DFT results

amorphous InGaZnO4 of low density (4.75 g/cm³), O atom (bonded to 2 In and 1 Ga; 3.32 Å from the defect) at an O vacancy holding one H (charge -1; as H on metal; the missing O was bonded to 3 In; nearest metals In at 2.0 Å, In at 2.2 Å, In at 2.3 Å, Ga at 3.2 Å and Zn at 3.6 Å) / LAK on r2SCAN geometries (remark: such values missed their lab check; a learned potential made the glass; it may ionize in a larger cell; metals trap two of the electrons, and in HSE06 such forms are almost never as stable as charge +1) / electric quadrupole coupling constant C_Q of the O-17 nucleus: 5.17 MHz